Calculated properties

HSE gives Mg$_4$SnSe$_5$ [R$\bar{3}$m, No. 166] a calculated lowest direct bandgap of 1.996 eV and a harmonic mean of the directional hole effective masses of 0.622 m_e.
MACE-MPA-0 (machine-learned potential) predicts that SrLaSn$_4$ [P2/m, No. 10] has a K$_0$ of 42 GPa.
PET-MAD-S 1.6 (machine-learned potential) predicts that HfTa$_2$AlC$_4$ [P1, No. 1] (P1 order with 58% unlike pairs) has a K$_0$ of 252 GPa.
r²SCAN predicts that Fe$_3$GaN [Cmcm, No. 63] (+1.5% biaxial strain in the (001) plane, other dimensions held) has a magnetic moment of 1.42 μB per atom.
GGA-PBEsol gives MnPt$_4$CoNi$_3$ [Imm2, No. 44] a D(E) averaged from about 0.2 eV below to about 0.2 eV above E$_F$ of 1.065 states/eV per atom, a spin polarisation in the vicinity of the Fermi level of -34.64 % and a largest atomic spin magnetic moment of 3.209 μ_B.
PET-MAD-S 1.6 (machine-learned potential) gives B$_2$PN [I$\bar{4}$2d, No. 122] (remark: without LO-TO splitting) a highest Γ-point phonon frequency of 935 cm⁻¹.
GGA-PBEsol gives kesterite-type Cu$_2$ZnSnS$_4$ (-3.6% uniaxial strain along [110]) (remark: doubtful: the gap is so narrow that the bands may be crossed or inverted) a calculated energy band gap of 0.11 eV.
r²SCAN predicts that wurtzite-stannite MgCu$_2$SiSe$_4$ (-1% uniaxial strain along [010]) has an effective mass of electrons of 0.17 m_e.
r²SCAN predicts that V$_3$NiN [Pm$\bar{3}$m, No. 221] has a volume per atom of 11.4 A^3/atom.
PET-OMat-S (machine-learned potential) predicts that NiMo$_8$ [I4/mmm, No. 139] has an elastic stiffness c44 of 52.18 GPa, a Poisson's ratio ν$_H$ in the Hill approximation of 0.377, a longitudinal wave velocity of the polycrystalline aggregate of 5.637 km s⁻¹, a shear sound speed (polycrystalline) of 2.502 km s⁻¹ and a Debye temperature (elastic) of 338.5 K.
HSE predicts that MnNiF$_6$ [R$\bar{3}$, No. 148] has a magnetic moment of 0.62 μB per atom. In the lab, MnNiF6 (R-3) shows a saturation moment per atom of 0.569 μB (LiSbF6 type, 4.2 K, magnetization vs 1/H).
WC gives MgSnZn$_2$O$_4$ [Pmm2, No. 25] (remark: doubtful: it includes the strain energy of another functional's geometry) a heat of formation of -1.65 eV atom⁻¹.
HSE predicts that ZnSiO$_3$ [Pmma, No. 51] has a calculated lowest direct bandgap of 4.601 eV.
SevenNet-0 (machine-learned potential) predicts that La$_4$Ni$_8$AgPdSb$_6$ [I$\bar{4}$2m, No. 121] (remark: without LO-TO splitting) has a highest Γ-point phonon frequency of 232 cm⁻¹.
r²SCAN predicts that hexagonal La$_2$O$_2$S (+4.5% biaxial strain in the (0001) plane, other dimensions held) has a lowest optical phonon frequency at Γ (imaginary shown as negative) of 87.88 cm⁻¹.
PBEsol+D3(BJ) predicts that C$_2$H$_6$N$_{10}$S$_2$ [P$\bar{1}$, No. 2] has a calculated energy band gap of 2.08 eV.
SevenNet-0 (machine-learned potential) predicts that Ta6MoCo5 [Immm] (remark: not the ground state) has a volume per atom of 14.9 A^3/atom.
r²SCAN gives NiFe$_3$O$_6$ [Cmmm, No. 65] a D(E) averaged from about 0.2 eV below to about 0.2 eV above E$_F$ of 0.177 states/eV per atom, a spin polarisation in the vicinity of the Fermi level of -32.92 % and a largest atomic spin magnetic moment of 3.911 μ_B.
rev-vdW-DF2 gives ordered IrOBr$_{0.5}$Cl$_{1.5}$ [C2, No. 5] a volume per atom of 19.2 A^3/atom.
PET-MAD-S 1.6 (machine-learned potential) gives YLuSb [P4/nmm, No. 129] (remark: without LO-TO splitting) a highest Γ-point phonon frequency of 144 cm⁻¹.
GGA-PBEsol gives ordered Zn$_{0.75}$Hg$_{0.25}$S$_{0.25}$Se$_{0.75}$ [Pm, No. 6] a heat of formation of -0.54 eV atom⁻¹.
non-SCC DFTB+LJ (tight binding) predicts that C16H8N2 [P-1] has a calculated lowest direct bandgap of 2.183 eV.
HSE gives NbWMo$_6$ [P4/mmm, No. 123] a D(E) averaged from about 0.2 eV below to about 0.2 eV above E$_F$ of 0.360 states/eV per atom.
LDA gives RhLi$_7$ [Fm$\bar{3}$m, No. 225] a volume per atom of 14.6 A^3/atom.